Computed values

With r²SCAN+D4, we obtain for a (130)-oriented orthorhombic GaAl₂Te₃ surface (Cmc2₁) a surface energy of 0.54 J m⁻².
With DFT-r2SCAN, we obtain for orthorhombic Rh (rhodium) (Amm2) a weighted surface energy of the Wulff shape of 1.93 J m⁻², a percentage area of the main crystallographic form in the equilibrium habit of 42 %, an equilibrium morphology flatness of 1.72, an elongation ratio of the Wulff shape of 1.04 and a formation energy of a 5 nm nanoparticle of 0.315 eV atom⁻¹.
Calculations on monoclinic FeNiAs₄ (P2/m) with DFT-r2SCAN yield a density ρ of 7.29 g/cm³, an energy above the convex hull of competing phases of -8 meV atom⁻¹, a cohesive energy per atom of 3.68 eV atom⁻¹ and a DOS at E_F of 0.18 per eV per atom. Experimentally, Fe0.5Ni0.5As2 (alloy, loellingite, Pnnm) has a density of 7.28 g/cm³.
With r²SCAN+rVV10, we obtain for rhombohedral Hg₃CdSn₄(BO₃)₈ (R3̄) an electron effective mass m* of 0.46 m₀.
Calculations on monoclinic Li₂ZnGaAlS₅ (C2) with r²SCAN+rVV10 yield a G of 26 GPa and a tensile modulus of 68 GPa.
With r²SCAN+rVV10, we obtain for PuO2(SO4) (P-1) a calculated bandgap of 1.57 eV.
Calculations on CuAu3Al2 (Pmn21) with DFT-r2SCAN yield a density ρ of 12.73 g/cm³, an energy above the convex hull of competing phases of 18 meV atom⁻¹, a cohesive energy per atom of 3.86 eV atom⁻¹ and a DOS at E_F of 0.22 per eV per atom.
Calculations on monoclinic RbZnHTe (P2₁/m) with r²SCAN+rVV10 yield a G of 8 GPa and a tensile modulus of 21 GPa.